DFT results

Ba2NaTlI6 in P4/mmm, no. 123 / HSE06@PBE / calculated E_g: 3.20 eV